trigonal SrZrTeO6 in No. 149
functional: r2SCAN
hole mass (harmonic mean over directions): 5.276 m_e
shear modulus (Hill average): 44.62 GPa
Young's modulus (Hill average): 115.9 GPa
elastic constant C11: 220.7 GPa
elastic constant C12: 113.6 GPa